Formula  Case  Theory  Remark  Result
thermal ALD of TiSi2 on Si-terminated C54-TiSi2(111) from Ti(CH3)Cl3, then Si2H6  doses: 10 Pa for 2 s then 100 Pa for 10 s, with 5 s purges  a mean-field microkinetic model on optB88-vdW//rev-vdW-DF2 (worse than guessing on published processes)  this model missed its lab check; the model has no sink for the precursor's carbon, so any that stays limits growth; saturation is unsure, as dense layers rebuild the surface; no growth of TiSi2, with solid SiC favoured; that may be false, as this functional puts deposition too far uphill; not yet steady  net Si GPC at 400 °C 0.00 atoms/nm²; net Ti GPC at 400 °C 0.00 atoms/nm²
thermal TaSi<sub>2</sub> ALD on TaSi<sub>2</sub>(10-12) with Si termination (TaCp(CO)4 precursor pulse, then SiH<sub>3</sub>CH<sub>3</sub> co-reactant pulse)  doses: 10 Pa for 2 s then 100 Pa for 10 s, with 5 s purges  a mean-field microkinetic model on rev-vdW-DF2 (worse than guessing on published processes)  this model missed its lab check; the model has no sink for the precursor's carbon, so any that stays limits growth; saturation is unsure, as dense layers rebuild the surface; no growth of TaSi2, with solid TaC favoured; that may be false, as this functional puts deposition too far uphill  net Si GPC at 100 °C 0.00 atoms/nm²; net Ta GPC at 100 °C 0.00 atoms/nm²
thermal ALD of WSi2 on Si-terminated tetragonal WSi2(112) from W((CH3)3CN)2(N(CH3)2)2, then SiH3CH3  doses: 10 Pa for 2 s then 100 Pa for 10 s, with 5 s purges  a mean-field microkinetic model on r2SCAN+rVV10//rev-vdW-DF2 (worse than guessing on published processes)  this model missed its lab check; growth from the precursor alone may be false; the model has no sink for the precursor's carbon, so any that stays limits growth; saturation is unsure, as dense layers rebuild the surface; no growth of WSi2, with solid Si3N4 favoured; that may be false, as this functional puts deposition too far uphill; not yet steady  net Si GPC at 300 °C 0.030 atoms/nm²; net W GPC at 300 °C 0.015 atoms/nm²; net Si GPC at 400 °C 0.0059 atoms/nm²; net W GPC at 400 °C 0.00 atoms/nm²